A neutral Ge-on-Si antisite in SiGeO4 in Pnc2 (24-atom cell) was studied in r2SCAN meta-GGA, where its mean radial shift ⟨Δr⟩ of the defect's first neighbours (negative if inward) equals 0.069 Å and its maximum host-atom displacement Δr_max equals 0.079 Å.
Within DFT (PBE), the (100) face of CdSrGeTe₄ in P4̄2m (21.0 Å film) is found to have a mean NN distance of 2.789 Å, a film thickness (nucleus to nucleus) of 19.93 Å and a minimum interatomic distance of 2.620 Å.
Within SevenNet-l3i5+D3(BJ) (machine-learned potential), an isolated sheet of MoTe₄Br in P1̄ (1 layer) is found to have a cleavage energy of 0.39 J/m^2.
Rb2SnBr3Cl3 in Fmm2 was studied in DFT (PBE) (remark: doubtful), where its mh* (harmonic average over directions) equals 1.258 m_e.
Within PBE+U, the (100) face of MnCdTe₂ in Pmn2₁ (6.9 Å film) (remark: not the ground state; doubtful: it includes the strain energy of another functional's geometry) is found to have a surface energy σ of 0.24 J/m^2.
The (112̄0) face of PtRh in R3̄m (9.7 Å film) was studied in BLYP, where its DOS near EF (about ±0.2 eV) equals 1.928 states/eV per atom.
Within DFT (PBE), the (112̄0) face of ZnGeN₂ in R3m (8.1 Å film) is found to have a surface energy σ of 1.09 J/m^2.
A V_{As}⁰ center (next to 3 Mn and 6 Pd) in PdMnAs in P31m (27-atom cell, from the pure elements) was studied in SevenNet-l3i5 (machine-learned potential), where its ΔEf equals -0.01 eV.